First-principles data

Q: What does ωB97M(2) with measured sublimation enthalpies give for the heterogeneous reaction MoI4(gas) + 2 H2(gas) → Mo(solid) + 4 HI(gas) (remark: the same calculation in ωB97M-V missed its lab check)?
A: The reaction enthalpy at 298 K is 0.37 eV.